Computed values

| Formula | Space group | System | Theory | Remark | Result |
|---|---|---|---|---|---|
| Al7BN8 | Cm | Mg_i, an ordered alloy | DD-RSH-CAM | the guest may have taken a host atom's site | distance between Mg and its nearest neighbor N in the +1 charge state 2.03 Å; distance between Mg and its nearest neighbor N in the 0 charge state 2.07 Å |
| rutile TiO2 with 4 interstitial H and 1 Ti vacancy in 8 formula units | - | lowest arrangement found, stress-free, space group P1, the ideal rutile cell's axes a ≤ b, single domain at 0 K and fixed strain | r²SCAN+rVV10 with PBEsol's Born charges and ε∞ | this method missed its lab check; undoped rutile TiO2 comes out much too soft | large-signal εr (E ∥ b, ±1 MV/cm) 82.7; change in b-axis polarization from 0 to 1 MV/cm, for the stiffer sign of the field 6.30 μC/cm2; volumetric capacitive energy density at 1 MV cm⁻¹ along b, for the field sign giving the smaller induced polarization 3.01 J/cm³; electric-field-induced polarisation under 1 MV/cm in the more polarisable sense of the b axis 8.17 μC/cm2; energy storage density at 1 MV/cm along b, in the softer direction 4.21 J/cm³ |
| hydrogenated amorphous silicon carbonitride (a-SiCN:H, 39 at.% H, Si36N22C28H54 cell) | - | reaction Si-H + CH3OH → Si-OCH3 + H2 of one molecule with one Si-H bond, at one 1.5 Å bond picked as typical, with the attacked Si bonded to 1 H, 1 N and 2 C, and the leaving H to 1 Si | r²SCAN+rVV10 | this method missed its lab check on reaction energies; the glass is a bond-switching model | ΔE_rxn (vs. free molecule + empty glass, by-product removed to the gas phase, negative = favourable) -1.13 eV |
| gas-phase reaction VBr2 → VBr + Br | - | - | a collision-limit estimate on CCSD(T)//PBE0-D3(BJ) | not checked against measurements; the program warned about an electronic state; a large T1 diagnostic | log10 of an upper bound on the high-pressure rate constant in s⁻¹ at 200 °C -28.5; log10 of an upper bound on the high-pressure rate constant in s⁻¹ at 300 °C -20.6; log10 of an upper bound on the high-pressure rate constant in s⁻¹ at 400 °C -15.1 |
| amorphous In-Ga-O with In:Ga = 3:1 | - | Ga atom (bonded to 4 O at 1.82 to 1.84 Å), defect-free, quenched sample 3 | r²SCAN | such values missed their lab check; a learned potential made the glass | quadrupole interaction constant C_Q of the ⁷¹Ga nucleus 14.4 MHz; EFG asymmetry parameter η 0.14 |
| Au ad-cluster of 2 atoms on Co(0001) | - | unreacted with the surface | r²SCAN+rVV10 | this method missed its lab check | energy of the heaped or upright form less the flat-lying form 1.80 eV |
| aluminum interstitial in amorphous GeO2 | - | charge +1, Fermi level at mid-gap, mean over cells' lowest sites | HSE06 on r²SCAN geometries | not checked against measurements; a learned potential made the glass | incorporation energy relative to an isolated Al atom -7.77 eV |
| bare W(110) surface | - | reaction HfCp2Cl2 → C10H9Cl2Hf* + H* (by C-H scission; HfCp2Cl2 = dichlorobis(cyclopentadienyl)hafnium) at a full inhibitor layer of acetic acid (bound by AcOH → C2H3O2* + ½ H2; 7.4 per nm²), less one molecule per cell,, 1.48 nm² cell, gas at 10 Pa | transition-state theory on rev-vdW-DF2//r²SCAN+rVV10 | not checked against measurements; from a constrained structure, not a true saddle; its electronic state is in doubt; with estimated vibrations | log10(k/s⁻¹) from the adsorbed state at 250 °C -29.8 |
| F-atom loss on electron ionization of gaseous PbOF (products: PbO⁺ + F + 2 e⁻) | - | - | PBE0-D3(BJ)//ωB97X-D3(BJ) | not checked against measurements | thermochemical reaction threshold ΔE(0 K) 11.86 eV |
| gaseous GeF2(OH)2⁺ | - | doublet, cation of: difluorodihydroxygermane | ωB97X-D3(BJ) | - | lowest Hirshfeld spin population among the hydroxide ligands 0.07; maximum Hirshfeld spin population on a single hydroxo ligand 0.92 |
| gas-phase dissociation MoOCl(NEt2)⁻ → MoO(NEt2)⁻ + Cl | - | - | ωB97M-V//ωB97X-D3(BJ) | not checked against measurements | 0 K dissociation energy 5.05 eV |
| gaseous MoBr(CO)2 | - | name: bromodicarbonylmolybdenum | PBE0-D3(BJ)//ωB97X-D3(BJ) | not checked against measurements; a ground state's spin is unsure | vertical IP 8.44 eV; adiabatic ionization energy 7.84 eV; vertical electron affinity 2.10 eV; EA (adiabatic) 2.50 eV |
| TiN | Fm-3m | S migration by the interstitial mechanism, at rest S takes a site of N and pushes that atom out, under 1 bar of S2, as if the solution stayed dilute and no compound formed | PBEsol + harmonic transition-state theory on rescaled r²SCAN geometries and vibrations | not checked against measurements; the small cell strains the interstitial, raising its energy; the small cell strains the saddle, raising its energy | log10 permeability in atoms/(m·s) at 100 °C -107.2; log10 permeability in atoms/(m·s) at 400 °C -51.5; log10 permeability in atoms/(m·s) at 800 °C -25.6 |
| pre-reaction complex of the gas-phase addition MoO2Cl2 + NH3 → MoO(NH2)(OH)Cl2 | - | singlet | PBE0-D3(BJ)//ωB97X-D3(BJ) | not checked against measurements | enthalpy minus the summed enthalpies of the isolated reactants, all at 298 K -68.2 kJ/mol |
| Si DB backed by three C atoms near the 4H-SiC(11-20)/SiO2 interface | - | 0.8 Å into the 4H-SiC from interface 2 | HSE06 | one site in one model; this method failed its lab check | effective correlation energy U for defect charge q = 0 1.25 eV |
| amorphous SiO2 with 4.1 OH per nm² | - | bis(cyclopentadienyl)ruthenium adsorbed on a full inhibitor layer of (dimethylamino)trimethylsilane (bound by SiMe3(NMe2) + H* → SiC3H9* + C2H7N; 2.8 per nm²), 1.45 nm² cell | HSE06-D3(BJ)//r²SCAN+rVV10 | not checked against measurements; one patch of a glass that a learned potential made; the slab has a lower form | adsorption energy for molecular (undissociated) adsorption, negative if favourable -0.56 eV |
| amorphous In-Ga-Zn oxide (In:Ga:Zn = 3:2:1) | - | O atom (neighbours Ga at 1.92 Å (which has 5 O), In at 2.09 Å (5 O), In at 2.16 Å (6 O), In at 2.47 Å (5 O); 3.69 Å from the defect) at an O vacancy (charge +2; the missing O was bonded to 2 In and 2 Ga; nearest metals In at 2.2 Å, Ga at 2.2 Å, Ga at 2.3 Å, In at 2.4 Å and In at 3.0 Å) | HSE06 ΔSCF on r²SCAN geometries | not checked against measurements; a learned potential made the glass; includes a lasting rearrangement of the glass; without the cell's charged background, about 0.2 eV higher per unit of positive charge | XPS chemical shift ΔEb of the O 1s level relative to its mean in the defect-free film -0.32 eV |
| the reaction CH3NH* → CH2NH* + H* on Si-terminated tetragonal WSi2(112) | - | - | harmonic transition-state theory on optB88-vdW//rev-vdW-DF2 | the same calculation in rev-vdW-DF2 missed its lab check on barriers | decadic logarithm of the forward rate coefficient in s⁻¹ at 200 °C -0.3; decadic logarithm of the forward rate coefficient in s⁻¹ at 300 °C 1.8; decadic logarithm of the forward rate coefficient in s⁻¹ at 400 °C 3.3; log₁₀(k_−1/s⁻¹), reverse step, per site with θ = 1 for each reacting adsorbate, T = 300 °C 4.3 |
| H at the asymmetric 52.2° grain boundary (3 -4 0)/(2 -11 10) (Σ75) in CsCl-type RuAl | - | lowest arrangement found, 3.0 solute atoms per nm² | r²SCAN | not checked against measurements; a lower structure may exist | mean segregation energy E_seg per solute atom referenced to the lowest-energy site in bulk RuAl (negative = favorable) -0.62 eV |
| restructured clean m-HfO2(001) after adsorption of 17.1 HF molecules per nm² | - | 1.05 nm² cell | r²SCAN+rVV10 | a rebuilt layer, which a real surface needn't reach | number of severed backbonds in the slab cell 14 |
| bare Mo(110) surface | - | hexafluoroacetylacetone (enol) adsorbed, 1.12 nm² cell | transition-state theory on r²SCAN+rVV10 | - | activation energy for molecular desorption from the Arrhenius equation at 250 °C 3.62 eV; lg(A/s⁻¹) for desorption of the undissociated molecule, T = 250 °C 19.5; decadic logarithm of the molecular desorption rate constant in s⁻¹ at 150 °C -23.7; decadic logarithm of the molecular desorption rate constant in s⁻¹ at 250 °C -15.4; decadic logarithm of the molecular desorption rate constant in s⁻¹ at 350 °C -9.8; decadic logarithm of the molecular desorption rate constant in s⁻¹ at 450 °C -5.8 |
| 4H-CSi | - | Ir_i, net spin 0 μB at charge +3 and 1 μB at charge +2 | HISS | one charge is never the lowest (negative U); this method missed its lab check | ε(2+/3+) − Ev 1.56 eV; Ec − ε(2+/3+) 2.12 eV |
| cyclo-CH2CH2CH2CH2CH2CH2CH2CH2 adsorbed on Ru(0001) | - | - | optB88-vdW//rev-vdW-DF2 | the same calculation in rev-vdW-DF2 missed its lab check | surface binding energy of the adsorbate, Eb (negative if bound) -0.95 eV; formation energy referenced to gas-phase CH4 and H2 4.51 eV |
| Ga-substituted polar orthorhombic ZrO2 with Ga on 6.25% of cation sites and 1.56% of the O sites vacant to compensate it | - | (111) film at 0% biaxial strain, one quasi-random Zr30Ga2O63 cell, single domain, axis 1 the long one and 3 along the polarization as counted from fluorite | r²SCAN+rVV10 | - | clamped-ion piezoelectric stress constant e33 0.58 C/m2; e33 (internal-strain contribution) -1.99 C/m2; clamped-ion C33 432 GPa |
| the aqueous cleavage of the Ga-N bond of Ga(OH)2(H2O)-NH2 (a cluster model of GaN) by acid hydrolysis with H3O⁺ | - | 3 further explicit waters, etchant at 1 mol/L, hydrolysis | ωB97M-V/C-PCM//B3LYP-D4 | this method missed its lab check; the metal has fewer neighbors than in many solids, so may react far more easily than its film; the metal may hold too few waters; ωB97M-V's barriers on metals are below measured ones | overall free-energy barrier ΔG‡ (25 °C, largest climb from the reactants or any earlier minimum) 38.9 kJ/mol; base-10 logarithm of the per-bond Eyring rate in s⁻¹ at 25 °C and an etchant concentration of 1 mol L⁻¹ 6.0 |
| gaseous TaF5(thf) | - | thf: tetrahydrofuran | PBE0-D3(BJ) | - | μ 6.46 D; HOMO level -9.13 eV; theoretical H-L gap 7.66 eV; ZPVE 343.4 kJ/mol; standard molar entropy S°_m(298 K) 481 J/(mol K); harmonic frequency of the strongest IR band 636 cm⁻¹ |
| β-Si3N4(0001) (F: 6.0 nm⁻², NH: 6.0 nm⁻²) plus 2.7 adsorbed HF per nm² | - | reaction HF(g) → HF(surface, split or whole), 1.50 nm² cell | rev-vdW-DF2//r²SCAN+rVV10 | not checked against measurements; a rebuilt layer, which a real surface needn't reach | average reaction energy from zero to this coverage -0.89 eV; mean reaction energy between 1.3 nm⁻² and this coverage -0.97 eV |
| substrate-free cubic CeO2 film (Fm-3m fluorite phase, (111) orientation, 2 cation layers) | - | bare | HSE06 on r²SCAN+rVV10 geometries | not checked against measurements; the k-mesh can miss a band edge | IP (average of both sides) 7.16 eV; EA (average of both surfaces) 3.73 eV; theoretical bandgap (counting any surface states) 3.4 eV |
| a-InGaZnO4 (cooling rate 270 K/ps) | - | In atom (bonded to 5 O; 2.82 Å from the defect) at interstitial H (charge -1; as H on metal; nearest metals In at 1.8 Å, Zn at 2.1 Å, In at 2.8 Å, Ga at 3.1 Å and Zn at 3.3 Å) | LAK on r²SCAN geometries | such values missed their lab check, which had only other elements; a learned potential made the glass; usually not the lowest form at this charge; includes a lasting rearrangement of the glass | ¹¹⁵In quadrupolar coupling constant C_Q -146 MHz |
| outward H diffusion at RhAl(110) (Al/Rh termination) | - | 1.3 H atoms/nm², from its most stable site 2.15 to 4.3 Å deep to that up to 2.15 Å deep, no tunneling | r²SCAN+rVV10 + harmonic transition-state theory on rescaled rev-vdW-DF2 geometries and vibrations | not checked against measurements | decadic logarithm of the 200 °C rate coefficient in s⁻¹ 10.9; decadic logarithm of the 300 °C rate coefficient in s⁻¹ 11.3; decadic logarithm of the 400 °C rate coefficient in s⁻¹ 11.5 |
| CCHCHC adsorbed at the Al-terminated γ-TiAl(110) surface | - | - | rev-vdW-DF2 | - | Bader net charge Q_ads -3.61 e; work function change upon adsorption at one adsorbate per 1.37 nm² -0.18 eV; highest harmonic wavenumber of the adsorbate 3002 cm⁻¹ |
| L12 LaPb3 | Pm-3m | r2SCAN structure | LAK + Boltzmann transport with a constant relaxation time | the same calculation in r2SCAN missed its lab check on Hall coefficients for a constant mean free path; the mean Hall coefficient's sign depends on the scattering that is assumed | low-field Hall coefficient R0 at T = 295 K -0.196 ×10⁻¹⁰ m³/C |